ordered Hf₀.₅Ti₀.₅O₂ [Pmc2₁, no. 26], In(Ti) center, 1 in 4 by PBE0 -> calculated widest gap near the Fermi level 3.901 eV, calculated gap between filled and empty levels 1.760 eV, net spin moment of the cell 1 μB, largest spin moment on one atom 0.561 μB [lab value: Hf0.5Ti0.5O2 (orthorhombic, Pbcn): optical gap = 3.42 eV (nanostructure, nanocrystalline sputtered film, allowed indirect transition, optical transmission)]
magnesia [R3̄m, no. 166], neutral Oᵢ center, under -2.4% of biaxial strain in the (111) plane, 32-atom cell by LDA -> calculated widest gap near the Fermi level 4.709 eV, calculated gap between filled and empty levels 4.709 eV [lab value: undoped MgO (Fm-3m): band gap = 7.7 eV (approximate)]
ordered W₀.₂₅Mo₀.₇₅S₀.₇₅Se₁.₂₅ [P3m1, no. 156] by rev-vdW-DF2 -> calculated widest gap near the Fermi level 0.742 eV, calculated gap between filled and empty levels 0.742 eV
AgTaO3 [R-3c] by PBE -> calculated widest gap near the Fermi level 1.888 eV, calculated gap between filled and empty levels 1.888 eV